{"compound": "monoclinic BaNaBiS3", "space_group": "P21/m, no. 11", "system": "fixed BaAgBiS3 cell", "method": "PBEsol", "directionally averaged hole effective mass (harmonic mean) [m0]": 0.949}